Task: estimate the HISS + transition-state theory with a kT/h prefactor result for a regular Si-O bond near the interface of nitrided SiO2 on Si0.75Ge0.25(110) strained to Si (0.0 Å into the amorphous SiO2 from interface 1, total charge 0, reaction: among the atoms of Si-O + H2, a step that breaks H-H and forms Si-H and O-H) (remark: one path at one site in one model; a more direct path may be much lower; not checked against measurements).
Answer: log10 k_f (k_f in s⁻¹, ZPE-corrected) at 125 °C -10.9, log10 k_f (k_f in s⁻¹, ZPE-corrected) at 400 °C -1.0, log10(k_rev/s⁻¹) with zero-point energy correction at 125 °C 5.8 and log10(k_rev/s⁻¹) with zero-point energy correction at 400 °C 8.9